| Crystal | Space group | System | Theory | E_vac − E_CBM [eV] | lab value |
|---|---|---|---|---|---|
| θ-alumina(110) surface | #12 | 8.6 Å thin film | PBE+D3(BJ) | 3.2 | Al2O3 (phase not stated): electron affinity = 1.92 eV |